{"formula": "Ga2 In1 O6 Sc1", "sg": "R3", "case": "R3 order with 46% unlike pairs", "xc": "PBEsol", "relative energy vs. the R3 ordering with 54% heteroatomic pairs [meV/atom]": 11.06}